Calculated properties

Compound; System; Functional; Remark; Gibbs free energy change from the separated reactants to the product complex at 25 °C [kJ/mol]
the aqueous cleavage of the In-P bond of In(OH)2(H2O)-PH2 (a cluster model of InP) by HF; 2 further explicit waters, etchant at 1 mol/L, a path on which the metal first binds the new group; PBE0-D3(BJ)/SMD//B3LYP-D4; "this method missed its lab check; includes the metal's uptake of water; the metal may hold too few waters"; 26.7
H2F3⁻-induced rupture of the Si–O linkage of Si(OH)2F-OH in aqueous medium; 3 further explicit waters, etchant at 1 mol/L, associative path; PBE0-D3(BJ)/SMD//B3LYP-D4; this method missed its lab check; -13.8
H3PO4-mediated Al–N bond scission in the AlN model cluster AlCl2(H2O)-NH2 in water; 3 further explicit waters, etchant at 1 mol/L, a path on which the metal first binds the new group; ωB97M-V/C-PCM//B3LYP-D4; "this method missed its lab check; includes the metal's uptake of water; the metal may hold too few waters"; -56.4
Si-Si scission by F⁻(aq) (Si model cluster: SiH2(SiH3)-SiH3); 4 further explicit waters, etchant at 1 mol/L, associative path; DLPNO-CCSD(T)/CBS//B3LYP-D4 plus ωB97M-V/SMD solvation; this method missed its lab check; -18.8
Si-Si bond cleavage in SiH(SiH3)2-SiH3 (a cluster model of silicon) by OH⁻ in aqueous solution; 6 further explicit waters, etchant at 1 mol/L, associative path; LC-ωPBE-D3(BJ)/SMD//B3LYP-D4; this method missed its lab check; -47.4